At the r2SCAN meta-GGA level, triclinic Ag2O8Te3 (space group P-1) shows a rigidity modulus of 22 GPa and a modulus of elasticity in tension of 58 GPa. At the r2SCAN+rVV10 level, the (01-15) surface of TlGaF6 (space group R-3) (remark: about 0.8 eV less on a face of like energy) shows a semilocal IP of 11.06 eV and an electron affinity at the semilocal level of 7.45 eV. At the r2SCAN meta-GGA level, monoclinic AlAu6Se2 (space group P21/m) shows a density of 12.07 g/cc, a signed distance to the hull of all other phases (positive above) of 137 meV atom⁻¹, a cohesive energy (E_coh) of 3.41 eV per atom and a DOS at E_F of 0.27 per eV per atom. According to r2SCAN meta-GGA, hexagonal GaO3Rh (space group P63/mmc) has a formation energy per atom of -1.50 eV per atom. According to r2SCAN+rVV10, trigonal Al14As3P11 (space group P3) has a density of 2.67 g/cc, a signed distance to the hull of all other phases (positive above) of 8 meV atom⁻¹ and a cohesive energy (E_coh) of 4.29 eV per atom. According to r2SCAN meta-GGA, a (110)-oriented tetragonal FNa3Se surface (space group P4/mbm) has a valence band maximum below the vacuum level of 3.20 eV. According to r2SCAN meta-GGA, a (001)-oriented monoclinic Ga2Nd2O7Sr surface (space group P21/c) (remark: 4f levels left out) has a valence band maximum below the vacuum level of 6.17 eV. At the DFT (PBEsol) level, a (010)-oriented orthorhombic C4Th3U surface (space group Cmmm) shows a γ_surf of 0.98 J m-2.